First-principles data

transition-state theory on ωB97M-V//r²SCAN+rVV10 gives the reaction Ru(PhEt)(Et-chd) → Ru(PhEt)* + Et-chd (Ru(PhEt)(Et-chd) = (1-ethyl-1,4-cyclohexadiene)(ethylbenzene)ruthenium) at a full inhibitor layer of (dimethylamino)trimethylsilane (bound by SiMe3(NMe2) + H* → SiC3H9* + C2H7N; 2.8 per nm²), less one molecule per cell, on a-SiO2 (4.1 OH/nm²) (1.45 nm² cell, gas at 10 Pa) (remark: not checked against measurements; from a constrained structure, not a true saddle; one patch of a glass that a learned potential made; the constraint may raise the top; the slab has a lower form; the top is only rough; with estimated vibrations) a base-10 logarithm of the unimolecular rate constant from the adsorbed state in s⁻¹ at 250 °C of -16.0.